1. NbV5 (space group P-3m1), +2% uniaxial strain along [0001]: WC calculated band gap 0.00 eV
2. NpPd2Si2 (space group I4/mmm), +3.6% biaxial strain in the (110) plane: r2SCAN-L (remark: not the ground state) density of states within about 0.2 eV of the Fermi energy 0.737 states/eV per atom, electron spin polarization in an energy window around E_F 28.67 %, maximum local spin moment 3.676 μ_B
3. Al4ZrGeS10 (space group Amm2), -1% biaxial strain in the (100) plane: PET-OMAD-S (machine-learned potential) atomic volume 20.2 Å3/atom
4. TiRe2S4Se2 (space group P3m1), on the lattice of NbRe2S4Se2: vdW-DF3-opt2 density of states within about 0.2 eV of the Fermi energy 0.587 states/eV per atom
5. Al3Se2S (space group P3m1): HSE06+D3(BJ) E_form -0.86 eV atom⁻¹
6. Sr5Se4Te (space group I4/m): r2SCAN+rVV10 m_h* (harmonic average over directions) 0.444 mₑ
7. SrCu2SiS4 (space group P-42c), at 6 GPa: DFT-PBEsol atomic volume 19.1 Å3/atom
8. C2Cl4N3P (space group Cmcm): rVV10 (remark: without LO-TO splitting) highest-frequency Γ mode without LO–TO splitting 1475 cm^-1